Simulation summary

crystal & symmetry & system & theory & result \\
\hline
Ru2CoAl4 & R-3m & - & PET-OMat-S (machine-learned potential) & frequency of the lowest Γ-point optical mode (negative values denote imaginary frequencies) 98.09 cm^-1 \\
Mg₅ZnO₆ & P2/m & - & PBEsol & frequency of the lowest Γ-point optical mode (negative values denote imaginary frequencies) 141.9 cm^-1; orientation-averaged phonon thermal conductivity at 300 K 15.59 W/(m·K); average lattice thermal conductivity of the isotopically pure crystal at 300 K 16.32 W/(m·K) \\
SnSe & P3m1 & (0001) biaxial strain, ε = -2.4% & r2SCAN+rVV10 & frequency of the lowest Γ-point optical mode (negative values denote imaginary frequencies) 151.2 cm^-1 \\
LiCd2GaS4 & I-42m & +3% biaxial strain in the (001) plane, other dimensions held & HSE06 & frequency of the lowest Γ-point optical mode (negative values denote imaginary frequencies) 67.69 cm^-1 \\